First-principles data

| Formula | Symmetry | Method | ε1 at 633 nm | Imaginary part of the dielectric function at 633 nm |
|---|---|---|---|---|
| LiAg2Ge | Fm-3m | r2SCAN | -2.7 | 3.0 |
| As2BaCu2 | P4/mmm, no. 123 | r2SCAN | 3.8 | 6.7 |
| AuLi4Tl3 | P4/mmm, no. 123 | r2SCAN | -20 | 10 |
| SrAu5Al3 | Cmcm | r2SCAN | -13 | 20 |
| AgAlMg | Amm2, no. 38 | r2SCAN | -24 | 26 |
| Y3Au4Al4 | Immm | r2SCAN | 1.5 | 17 |
| Hf3Pd7 | C2/m | r2SCAN | 10 | 20 |
| Ag3In | I4/mmm, no. 139 | r2SCAN | -19 | 9.6 |
| PPdRh | P4/nmm, no. 129 | r2SCAN | 4.9 | 21 |
| Pt3Y2 | C2/m, no. 12 | r2SCAN | 1.6 | 18 |
| AlGa2Pt4Sr | R-3m, no. 166 | r2SCAN | -4.9 | 17 |
| Ga2Pt2Sr | I4/mmm, no. 139 | r2SCAN | -6.8 | 20 |